Calculated properties

compound	symmetry	functional	result	measured
LiCoP3O9	#4	r2SCAN+U	theoretical density 3.23 g/cm³; energy above the convex hull of competing phases 6 meV atom⁻¹	-
RbBiW2O8	#15	r2SCANh	magnetization M 0.00 μB/atom	-
Rb2SnTeO6	#163	r2SCAN+rVV10	elastic shear modulus 34 GPa; modulus of elasticity 87 GPa	-
ordered Ba0.5Sr0.5ZrO3	#44	DFT (r2SCAN)	computed electronic band gap 4.04 eV	-
CaAuCd	#189	DFT (r2SCAN)	magnetization M 0.00 μB/atom	-
beta-SO3	-	r2SCAN+rVV10	E_form -1.14 eV per atom	formation enthalpy -454.51 kJ/mol (beta)
Cu6Fe2SnS8	#115	DFT (PBE)	magnetization M 0.00 μB/atom	-
Lu2CuFeO5	#31	DFT (r2SCAN)	magnetization M 0.00 μB/atom	-
CsTlSe	#216	hybrid DFT (HSE06)	cell volume per atom 53.6 Å^3/atom	-
Ni4Pt2P	#123	a learned potential, which relaxed it where DFT didn't	V (MLIP-relaxed) 12.44 Å^3/atom; energy of formation from structural optimisation using only a machine-learning force field -0.269 eV per atom; energy relative to competing phases after MLIP-only relaxation 64 meV atom⁻¹	-
CuMnO3	#65	DFT (r2SCAN)	magnetization M 0.41 μB/atom	-
Ac3SnSe3	#5	hybrid DFT (HSE06)	computed min. direct gap 0.66 eV	-